DFT results

## amorphous oxide of Ga and Zn in the atomic ratio 2:1, O atom (neighbours Ga at 1.79 Å (which has 4 O), Ga at 1.82 Å (4 O), Zn at 2.10 Å (5 O); 3.01 Å from the defect) at an O vacancy (charge +2; the missing O was bonded to 3 Ga; nearest metals Ga at 2.0 Å, Ga at 2.5 Å, Ga at 3.1 Å, Ga at 3.5 Å and Ga at 3.5 Å)
HSE06 on r²SCAN geometries results
remark: such values missed their lab check; a learned potential made the glass; the sign means little, as η is near 1
¹⁷O quadrupole coupling constant (C_Q): 5.36 MHz
asymmetry ηQ of the quadrupole coupling tensor: 0.96

## orthorhombic ZrPbO3, Al dopant on a Pb site (Al_Pb), 4h lattice site, first shell of 8 O atoms, mean neighbour separation 2.73 Å
r²SCAN with HSE06 band edges results
remark: a further charge may be stable; this method missed its lab check
minimum stable charge state: -1 e

## aqueous Si-Si hydrolysis in SiGe modeled as the Si(OH)3-Si(SiH3)2GeH3 cluster, +3 explicit H2O, pure H2O, associative
r²SCAN-D4/SMD//B3LYP-D4 results
remark: this method missed its lab check
Δ‡G at 25 °C (greatest increase from the reactants or any preceding local minimum): 67.1 kJ mol⁻¹
per-bond log10 TST rate (rate in s⁻¹) in water alone at T = 25 °C: 1.0

## nitrogen-vacancy–hydrogen complex near the interface of Al2O3-capped GaN(0001), Al2O3/GaN interface 2, nitrogen-polar (000-1) orientation of the GaN, 0.9 Å into the GaN
DFT-r2SCAN results
remark: one site in one model; shallow levels aren't counted; the passivant doesn't stay bonded at the defect
q(EF = E_VBM), GaN: 4 e
charge state with the lowest formation energy for EF at the CBM of GaN: 0.00 e

## missing oxygen atom in amorphous Ga-Zn oxide with an Ga-to-Zn atomic ratio of 1:1, sample #4, 162 atoms
HSE06 (relaxed in HSE06) + transition-state theory with r²SCAN prefactors results
remark: a learned potential made the glass; not checked against measurements; corrected for the glass's own relaxation
base-10 logarithm of the defect diffusivity in cm²/s at 100 °C, Fermi energy at the conduction band edge, with trapping at charge 0: -28.1
base-10 logarithm of the defect diffusivity in cm²/s at 200 °C, Fermi energy at the conduction band edge, with trapping at charge 0: -22.0
base-10 logarithm of the defect diffusivity in cm²/s at 300 °C, Fermi energy at the conduction band edge, with trapping at charge 0: -18.0
base-10 logarithm of the defect diffusivity in cm²/s at 400 °C, Fermi energy at the conduction band edge, with trapping at charge 0: -15.3

## single N atom on free-standing graphene with a divacancy whose 4 edge carbons are substituted by O
r²SCAN+rVV10 results
remark: barely checked against measurements
atomic binding energy at the strongest binding site (free-atom reference, exothermic positive): 2.15 eV
deepest-site energy referenced to half the gas-phase N2 energy, negative if favorable: 2.63 eV
deepest-site energy referenced to an adatom on the defect-free sheet: -1.69 eV

## reaction [As(C2H4NO2)(OH)5]⁻(aq) + C2H5NO2(aq) ⇌ [AsO(C2H4NO2)2(OH)2]⁻(aq) + 2 H2O, ligand, in any protonation state: glycinate
r²SCAN-D4/SMD//B3LYP-D4 with 12 explicit outer waters results
remark: not checked against measurements, and ωB97M-V/SMD's mean absolute error on binding constants is 2.5 log units
log10(Keq) at T = 25 °C: -7.1

## hydroxylated anatase TiO2 (001) facet with 4.7 singly coordinated OH groups per nm², surface O atom (bonded to 2 Ti, and to Ti of the adsorbate; 1.0 Å below the adsorbate-free surface's top heavy atom) beside the adsorbed product of the step O-H* + TiCl4 → O-TiCl3* + HCl, adsorbate coverage of 0.78 per nm²
r²SCAN on r²SCAN+rVV10 geometries results
remark: the real surface's full reconstruction is left out; the product may have lower forms
Q_Bader of O (ground state): -1.17 e
QTAIM charge of O in the presence of the core hole, including the hole's charge: -0.76 e

## amorphous In-Ga-Zn-O (In:Ga:Zn = 4:1:1), O atom (bonded to 3 In and 1 Zn; 2.69 Å from the defect) at interstitial H (charge -1; as H on metal; nearest metals Zn at 1.6 Å, In at 1.9 Å, Ga at 2.8 Å, In at 2.9 Å and Ga at 3.0 Å)
DFT-r2SCAN results
remark: not checked against measurements; a learned potential made the glass; usually not the lowest form at this charge; includes a lasting rearrangement of the glass; without the cell's charged background, about 0.2 eV higher per unit of positive charge; with the core hole its sign may differ
O 1s binding energy shift in the initial-state approximation, relative to the O mean in the pristine film: 0.17 eV
ΔEB(O 1s, initial state) with respect to the same site in the defect-free cell: -0.16 eV

## SiC (F-43m, No. 216), under [221] uniaxial tensile stress
DFT-PBEsol results
remark: the same calculation in r2SCAN missed its lab check
ideal strength in tension (first peak of the true stress vs. strain curve): 49.2 GPa

## isolated Na adatom on a 1T-ZrS2 monolayer
transition-state theory on r²SCAN+rVV10 results
remark: this method missed its lab check on barriers; may depend on the cell and k-mesh
per-path rate constant for hopping in the lowest-barrier direction at 25 °C: 1.1e+10 s⁻¹
per-path rate constant for hopping in the lowest-barrier direction at 100 °C: 3.3e+10 s⁻¹
per-path rate constant for hopping in the lowest-barrier direction at 250 °C: 1.2e+11 s⁻¹

## amorphous In-Zn oxide (In:Zn = 5:1), O atom (bonded to 3 In; 3.98 Å from the defect) at interstitial H (charge -1; as a hydroxyl; nearest metals Zn at 2.5 Å, In at 2.6 Å, In at 2.6 Å, In at 2.7 Å and In at 3.1 Å)
DFT-r2SCAN results
remark: not checked against measurements; a learned potential made the glass; it may ionize in a larger cell; metals trap two of the electrons, and in HSE06 such forms are almost never as stable as charge +1; includes a lasting rearrangement of the glass; without the cell's charged background, about 0.2 eV higher per unit of positive charge; with the core hole its sign may differ
O 1s binding energy shift in the initial-state approximation, relative to the O mean in the pristine film: -0.37 eV
ΔEB(O 1s, initial state) with respect to the same site in the defect-free cell: -0.09 eV

## a single Bi adatom on monolayer WSe2
transition-state theory on PBEsol with r²SCAN+rVV10's prefactor results
remark: the same calculation in r2SCAN+rVV10 missed its lab check on barriers; a closer site of lower spin may have been missed; only a scale, as the barrier is under 3 kT
per-path rate constant for hopping in the lowest-barrier direction at 25 °C: 6.6e+10 s⁻¹
per-path rate constant for hopping in the lowest-barrier direction at 100 °C: 9e+10 s⁻¹
per-path rate constant for hopping in the lowest-barrier direction at 250 °C: 1.3e+11 s⁻¹
per-path rate constant for hopping in the lowest-barrier direction at 400 °C: 1.5e+11 s⁻¹

## (001)-oriented polar orthorhombic ZrO2 (space group Pca2_1) between short-circuited (110)-oriented iridium electrodes, 8 cation planes thick, fcc Ir strained to fit the film, abrupt single-domain model, polarization counted from cubic fluorite, polarized from bottom to top, with one O moved from the film's outermost layer into the electrode at the top interface, one per 80 Å², neutral cell, planes counted from the interface that the polarization points away from
r²SCAN+rVV10 results
remark: not checked against measurements; an electrode reconstructed; the defect may be spread over several sites
layer-averaged cation Bader charge (cation layer 1): 2.60 e
layer-averaged cation Bader charge (cation layer 2): 2.68 e
layer-averaged cation Bader charge (cation layer 3): 2.68 e
layer-averaged cation Bader charge (cation layer 4): 2.68 e
layer-averaged cation Bader charge (cation layer 5): 2.68 e
layer-averaged cation Bader charge (cation layer 6): 2.68 e

## amorphous In-Ga-Zn-O (In:Ga:Zn = 1:3:2), Zn atom (bonded to 4 O; to 3 O without the defect; 3.36 Å from the defect) at interstitial H (charge +1; as a hydroxyl; nearest metals Ga at 2.4 Å, Zn at 2.6 Å, Ga at 2.7 Å, Ga at 2.9 Å and Zn at 3.0 Å)
DFT-r2SCAN results
remark: not checked against measurements; a learned potential made the glass; without the cell's charged background, about 0.2 eV higher per unit of positive charge; with the core hole its sign may differ
Zn 1s binding energy shift in the initial-state approximation, relative to the Zn mean in the pristine film: 0.78 eV
ΔEB(Zn 1s, initial state) with respect to the same site in the defect-free cell: 0.23 eV

## Ca/Sn co-doped zinc-blende AlN (12.5% Ca and 12.5% Sn, as fractions of cation sites), zero pressure, one Al36Ca6Sn6N48 SQS
DFT (LDA) results
remark: not checked against measurements
unit-cell parameter a: 4.508 angstrom

## amorphous In-Ga-Zn-O (In:Ga:Zn = 2:1:2), O atom (neighbours Ga at 1.87 Å (which has 4 O), Zn at 2.04 Å (4 O), In at 2.14 Å (5 O), In at 2.38 Å (6 O)), sample 5, generated by quenching, no defect introduced
r²SCAN ΔSCF results
remark: not checked against measurements; a learned potential made the glass
oxygen 1s core-level binding energy minus its mean value in the film without defects: 0.72 eV

## bare Ru(0001) surface, one impact of a neutral 5 eV Cl atom, θi = 0° from the normal, aim point 0.1 Å off the topmost Ru, impact parameter b = 0.10 Å (top Ru) and 1.48 Å (Ru, 2.0 Å deep), T_slab = 0 K
PBEsol on r²SCAN geometries results
remark: not checked against measurements; one trajectory, not a mean
ΔE_final of the relaxed Cl-holding slab and everything that left it, at rest, relative to the untouched slab plus free Cl: -4.18 eV

## ZnF2(110), ligand transfer F* + HCOOH → HCOO* + HF, which hands HCOO to a top Zn atom (originally bonded to 5 F), lateral cell area of 1.65 nm²
transition-state theory on ωB97M-V//r²SCAN+rVV10 results
remark: r2SCAN+rVV10 missed its lab check on barriers; the products lie above the transition state
log10 k_ads→TS (s⁻¹) at 150 °C, adsorbed state as reactant: 2.2
log10 k_ads→TS (s⁻¹) at 250 °C, adsorbed state as reactant: 4.0
log10 k_ads→TS (s⁻¹) at 350 °C, adsorbed state as reactant: 5.3

## SiMe3Cl adsorbed on GaAs(100)-(2×2), ending in As-S pairs, molecular adsorbate, areal density 0.78 nm⁻²
HSE06-D3//r²SCAN+rVV10 results
remark: not checked against measurements
adsorption energy (negative if bound): -0.76 eV

## θ-Al2O3, N dopant on an O site next to a F dopant on an O site (N_O–F_O), charge -1, spin 1/2, on the O site with 3 Al at a mean 1.83 Å and the O site with 4 Al at a mean 1.93 Å, about C1 symmetry, nucleus: O with 3 Al at 1.77 to 1.79 Å, 1.77 Å from the atom with the most spin
PBEsol on HSE06 geometries results
remark: this charge is never the stable one
isotropic hyperfine parameter a for ¹⁷O: -140 MHz
electron–nuclear dipolar coupling constant T for ¹⁷O (A∥ = A_iso + 2T): -9.08 MHz
quadrupolar coupling constant χ of oxygen-17: 2.93 MHz
atomic spin population (Voronoi partitioning): 0.072 electrons

## amorphous In-Ga-Zn oxide (In:Ga:Zn = 5:1:6), O atom (bonded to 3 In and 1 Zn; 3.89 Å from the defect) at an O vacancy with one H 2.7 Å away (charge -1; as H on metal; the missing O was bonded to 1 In and 3 Zn; the metals nearest to the vacant site are Zn at 1.6 Å, Zn at 1.8 Å, In at 2.0 Å, Zn at 2.2 Å and Zn at 3.1 Å)
DFT-r2SCAN results
remark: such values missed their lab check; a learned potential made the glass; it may ionize in a larger cell; metals trap two of the electrons, and in HSE06 such forms are almost never as stable as charge +1
¹⁷O quadrupole coupling constant (C_Q): -1.71 MHz
asymmetry ηQ of the quadrupole coupling tensor: 0.35

## amorphous GeS2, reaction S-S + HCl → S-Cl + H-S of one molecule with one S-S bond, at the bond with the lowest transition state found
PBE0-D3(BJ) on r²SCAN+rVV10 geometries results
remark: barely checked against measurements; a learned potential made the glass; probably about 0.2 eV too low, to judge by coupled cluster on molecules; the molecule may have easier ways to react; a higher saddle may lie on the way
activation energy Ea from the lowest-energy pre-reaction state at the bond: 1.41 eV

## wurtzite (B4) ZnO with a bare (10-10) surface, surface Zn atom (bonded to 3 O, and to S of the adsorbate; 0.1 Å above the adsorbate-free surface's top heavy atom; Zn-O 1.96 to 2.09 Å, Zn-adsorbate S 2.34 Å) beside reacted H2S (split into SH (on Zn) and H (on O)), adsorbate coverage of 0.75 per nm²
r²SCAN ΔSCF on r²SCAN+rVV10 geometries results
remark: its lab check passed, but had no case like this; other products may be lower
binding energy offset of the zinc 2p3/2 photoemission peak from the substrate's own peak: 0.81 eV
initial-state Zn 2p3/2 chemical shift referenced to the substrate signal: 0.79 eV
final-state (screening) contribution to the Zn 2p3/2 binding energy shift from the substrate line: 0.02 eV

## Al3Ni2 (P-3m1, No. 164), vacancy-mediated migration of Ge, starting from Ge_Ni + V_Ni, lowest-energy pair with Ge moved to the Al site
DFT-r2SCAN results
μ(Ge) in the lowest-energy state: 0 Bohr magnetons
relaxation volume in the lowest-energy state: 5.9 Å³
d_min(Ge-Ni) in the lowest-energy configuration: 2.56 angstrom
d_min(Ge-Al) in the lowest-energy configuration: 2.58 angstrom

## Si DB backed by three N atoms near the interface of Si3N4 with the polar faces of Al0.25Ga0.75N, 5.1 Å into the amorphous Si3N4 from interface 2, the N face, (000-1), of Al0.25Ga0.75N against Si3N4, total charge 0, reaction: Si• + NH3 → Si-NH2 + H
LC-ωPBE results
remark: one path at one site in one model; the bonds that change differ from those named; an end point may not be fully relaxed; not checked against measurements
ΔETS vs. DB⁰ + NH3(g): 1.05 eV
EFS relative to neutral DB + NH3(g): 0.63 eV

## intermediate of the gas-phase oxidative addition TaHCp2 + SiH4 → TaH2(SiH3)Cp2, triplet state, old and new bonds both present
PBE0-D3(BJ)//ωB97X-D3(BJ) results
remark: not checked against measurements; strong spin-orbit coupling is left out
relative enthalpy ΔH at 298 K (isolated reactants taken as zero): 57.8 kJ mol⁻¹

## Al3Pd2 (P-3m1, No. 164), freestanding 0.21 nm (11-20) film, 1 monolayer, 300 K, transport along [1-100]
PBEsol on rescaled r²SCAN geometries results
remark: not checked against measurements
ballistic conductance per unit width G/W: 2.85 G₀/nm
conductance per unit cross-section in the ballistic limit: 1.05 ×10¹⁵ S/m²
ballistic conductance per unit area relative to bulk: 1.84
electrical conductivity normalized to the bulk value for the same constant relaxation time: 1.36

## c-In2O3, W dopant on an In site next to a N dopant on an O site (W_In–N_O), charge +2, C1 symmetry, local vibrational mode: the 3rd highest of 6, mostly of atoms other than the defect's N
DFT-r2SCAN results
remark: its lab check passed, but had no case like this; may lie within the host's longitudinal optical band
harmonic vibrational frequency: 649 1/cm

## O-covered Pd(111) at a coverage of 7.6 O atoms/nm², starting from the clean surface, lateral cell area of 0.79 nm²
r²SCAN+rVV10 results
remark: a rebuilt layer, which a real surface needn't reach; its electronic state is in doubt; r2SCAN+rVV10's magnetism here may be an artefact; this method missed its lab check on level shifts
work function: 6.11 eV
modification-induced work function change, ΔΦ: 0.85 eV

## regular O atom (as a self-trapping site) near the interface of amorphous Al2O3 on amorphous InGaZn4O7, at a depth of 5.6 Å in amorphous InGaZn4O7 from interface 1, with 1 In and 2 Zn nearest neighbors
DFT-HSE06 results
remark: one site in one model
total spin magnetisation in charge state 0: 0.00 Bohr magnetons

## Sb_i in amorphous TiSi, inserted into the largest voids, then relaxed, average over sites
DFT-r2SCAN results
remark: a learned potential made the glass
Bader effective charge of Sb at its stable site, positive for electron loss: -0.90 e
VB(Sb), relaxed site: 24.9 Å³
μ(Sb) at the equilibrium site: 0 Bohr magnetons
nearest-neighbor distance of Sb in the relaxed structure: 2.64 angstrom